With r2SCAN+rVV10, we obtain for cubic CuI(110) on tetragonal CuGaS2(110) an interfacial work of separation of 0.309 J/m², a shortest nearest-neighbour distance across the interface of 2.20 Å and an interface dipole of -0.460 eV. With r2SCAN+rVV10, we obtain for fcc Al(100) on delafossite CuCrO2(1-102) (remark: this method failed a lab check: work of separation) an interfacial work of separation of 1.58 J/m². With r2SCAN+rVV10, we obtain for BL ZrNbS4 (remark: this method failed a lab check: work of separation) a work of adhesion of 0.322 J/m². Calculations on tetragonal V3B2(100) on cubic SrO(100) with r2SCAN+rVV10 (remark: this method failed a lab check: work of separation) yield an interfacial work of separation of 2.09 J/m². Calculations on body-centered tetragonal In(110) on tetragonal MoO2(100), coincidence cell 3 with r2SCAN+rVV10 yield an interfacial work of separation of 0.839 J/m², a shortest nearest-neighbour distance across the interface of 2.14 Å and a contact potential difference V_CPD of -1.97 eV. Calculations on trigonal CaI2(0001) on tetragonal BaTiO3(210) with r2SCAN+rVV10 yield an interfacial work of separation of 0.291 J/m², a shortest nearest-neighbour distance across the interface of 3.07 Å and an interface dipole of -0.419 eV. Calculations on tetragonal BaSrTi2O6(100) [perovskite (110)] on cubic AlP(110) with r2SCAN+rVV10 yield an interfacial work of separation of 1.59 J/m², a shortest nearest-neighbour distance across the interface of 1.82 Å and an interface dipole of -2.25 eV. Calculations on hexagonal Nb3Se4(10-10) on cubic MgAg(100) with r2SCAN+rVV10 yield an interfacial work of separation of 1.27 J/m², a shortest nearest-neighbour distance across the interface of 2.61 Å and a contact potential difference V_CPD of -0.564 eV. Calculations on orthorhombic Ag2BaSnSe4(001) on tetragonal CuGaSe2(101) with r2SCAN+rVV10 yield an interfacial work of separation of 0.508 J/m², a shortest nearest-neighbour distance across the interface of 2.41 Å and an interface dipole of -0.0627 eV. Calculations on Pm-3m ThTe(110) on P43212 ZnP2(001) with r2SCAN+rVV10 (remark: this method failed a lab check: work of separation) yield an interfacial work of separation of 1.08 J/m². Calculations on orthorhombic V2B3(010) on bcc W(110) with r2SCAN+rVV10 yield an interfacial work of separation of 5.15 J/m², a shortest nearest-neighbour distance across the interface of 2.47 Å and a contact potential difference V_CPD of -0.988 eV. With r2SCAN+rVV10, we obtain for orthorhombic Nb2B3(010) on cubic Cu3NbSe4(110) (remark: this method failed a lab check: work of separation) an interfacial work of separation of 2.41 J/m². Calculations on Fm-3m ThN(111) on Fm-3m PbF2(111) with r2SCAN+rVV10 (remark: this method failed a lab check: work of separation) yield an interfacial work of separation of 2.56 J/m². With r2SCAN+rVV10, we obtain for P63/mmc Be(0001) on Pnma Cr3C(010) an interfacial work of separation of 4.70 J/m², a shortest nearest-neighbour distance across the interface of 2.10 Å and a contact potential difference V_CPD of 0.717 eV. Calculations on fcc Al(100) on Chevrel-phase Mo3Te4(10-11) with r2SCAN+rVV10 yield an interfacial work of separation of 0.862 J/m², a shortest nearest-neighbour distance across the interface of 2.59 Å and a contact potential difference V_CPD of -0.772 eV. With r2SCAN+rVV10, we obtain for P63/mmc Zn(0001) on Fm-3m Ir(111) an interfacial work of separation of 4.12 J/m², a shortest nearest-neighbour distance across the interface of 2.63 Å and a contact potential difference V_CPD of -1.19 eV. With r2SCAN+rVV10, we obtain for cubic LaMg(100) on trigonal CaMg2Sb2(0001) (remark: this method failed a lab check: work of separation) an interfacial work of separation of 1.32 J/m². Calculations on P42/mnm Ti2N(110) on P-3m1 La2O3(01-11) with r2SCAN+rVV10 (remark: this method failed a lab check: work of separation) yield an interfacial work of separation of 2.10 J/m². With r2SCAN+rVV10, we obtain for orthorhombic Sb2S3(100) on cubic SrTiO3(100), coincidence cell 2 an interfacial work of separation of 0.480 J/m², a shortest nearest-neighbour distance across the interface of 2.53 Å and an interface dipole of -0.00474 eV. Calculations on cubic InSb(110) on cubic SrO(100) with r2SCAN+rVV10 yield an interfacial work of separation of 0.426 J/m², a shortest nearest-neighbour distance across the interface of 2.19 Å and an interface dipole of 2.01 eV. Calculations on trigonal Ag2F(01-11) on defect chalcopyrite ZnIn2Te4(001), coincidence cell 2 with r2SCAN+rVV10 (remark: this method failed a lab check: work of separation) yield an interfacial work of separation of 0.917 J/m². With r2SCAN+rVV10, we obtain for P63/mmc Ta2AlC(0001) on Pm-3m SrZrO3(110) (remark: this method failed a lab check: work of separation) an interfacial work of separation of 2.24 J/m². Calculations on tetragonal CdSiAs2(101) on cuprite Cu2O(110) with r2SCAN+rVV10 yield an interfacial work of separation of 1.06 J/m², a shortest nearest-neighbour distance across the interface of 2.20 Å and an interface dipole of 0.161 eV. With r2SCAN+rVV10, we obtain for cubic TiN(100) on half-Heusler NbFeSb(100) (remark: this method failed a lab check: work of separation) an interfacial work of separation of 2.43 J/m².